{"compound": "ordered Sr2BeGe0.5Si1.5O7", "space_group": "Cm, #8", "method": "r²SCAN, of the electrons alone, at long wavelengths", "optical anisotropy Δn": 0.027, "refractive index (RI)": 1.695}
{"compound": "Cs3TaNb2O6F6", "space_group": "Pc, #7", "method": "r²SCAN, of the electrons alone, at long wavelengths", "optical anisotropy Δn": 0.294, "refractive index (RI)": 1.827}
{"compound": "B2P2O7F2", "space_group": "P-3, #147", "method": "r²SCAN, of the electrons alone, at long wavelengths", "optical anisotropy Δn": 0.099, "refractive index (RI)": 1.536}
{"compound": "MgZnIn4Ge2N8", "space_group": "Pc", "method": "r²SCANh, of the electrons alone, at long wavelengths", "optical anisotropy Δn": 0.041, "refractive index (RI)": 2.412}
{"compound": "MgZn3Si3As6S", "space_group": "R3", "method": "r²SCANh, of the electrons alone, at long wavelengths", "optical anisotropy Δn": 0.003, "refractive index (RI)": 2.946}
{"compound": "NbVO5", "space_group": "P2_1/c, #14", "method": "r²SCAN+U, of the electrons alone, at long wavelengths", "optical anisotropy Δn": 0.046, "refractive index (RI)": 2.194}
{"compound": "zinc silicate-III", "observed": "Zn2SiO4 (rhombohedral, R-3): size of the birefringence = 0.02; Zn2SiO4 (willemite): refractive index = 1.691 (natural mineral)", "method": "r²SCAN, of the electrons alone, at long wavelengths", "optical anisotropy Δn": 0.016, "refractive index (RI)": 1.731}
{"compound": "BaGd2O4", "space_group": "Pnma, #62", "method": "HSE06, on the structure from r²SCAN, of the electrons alone, at long wavelengths", "optical anisotropy Δn": 0.037, "refractive index (RI)": 1.987}
{"compound": "TiNbVO6", "space_group": "C2/m, #12", "method": "HSE06, on the structure from r²SCAN, of the electrons alone, at long wavelengths", "optical anisotropy Δn": 0.094, "refractive index (RI)": 2.205}
{"compound": "CaTiO3 (calcium titanate)", "space_group": "R3c, #161", "observed": "CaTiO3 (perovskite, Pnma): size of the birefringence = 0.017 (at 589 nm), refractive index = 2.34 (mean index)", "method": "r²SCAN, of the electrons alone, at long wavelengths", "optical anisotropy Δn": 0.088, "refractive index (RI)": 2.285}
{"compound": "ordered Ge0.75Si0.25S2", "space_group": "P2_1/m, #11", "method": "r²SCAN, of the electrons alone, at long wavelengths", "remark": "relaxed again to a c axis 7% longer than its try's", "optical anisotropy Δn": 0.182, "refractive index (RI)": 2.236}
{"compound": "Sb4B2O9", "space_group": "P2_12_12, #18", "method": "HSE06, of the electrons alone, at long wavelengths", "optical anisotropy Δn": 0.206, "refractive index (RI)": 1.678}
{"compound": "Cs2MgHfO4", "space_group": "I-4", "method": "PBE0, of the electrons alone, at long wavelengths", "optical anisotropy Δn": 0.017, "refractive index (RI)": 1.707}
{"compound": "Na3BeF5", "space_group": "I4/mcm, #140", "method": "r²SCAN, of the electrons alone, at long wavelengths", "optical anisotropy Δn": 0.004, "refractive index (RI)": 1.361}
{"compound": "V2Mo2O11", "space_group": "Imm2, #44", "method": "r²SCAN, of the electrons alone, at long wavelengths", "optical anisotropy Δn": 0.314, "refractive index (RI)": 2.279}
{"compound": "Cs2RbHf3Ge3SbO16", "space_group": "Cmc2_1, #36", "method": "r²SCANh, of the electrons alone, at long wavelengths", "optical anisotropy Δn": 0.013, "refractive index (RI)": 1.574}